Calculated properties

Formula, System, Functional, Remark, NQCC C_Q for ²H [MHz], Asymmetry parameter of the nuclear quadrupole interaction
a-InGaZnO4, "H atom (neighbours Zn at 1.75 Å (which has 3 O), In at 2.01 Å (4 O); nearest O at 2.70 and 2.78 Å) at an O vacancy holding one H (charge +1; as H on metal; the missing O was bonded to 1 In and 2 Zn; nearest metals Zn at 2.0 Å, In at 2.1 Å, Zn at 2.3 Å, Ga at 2.8 Å and Ga at 3.0 Å)", LAK on r2SCAN geometries, "such values missed their lab check, which had only other elements; a learned potential made the glass", 0.051, 0.17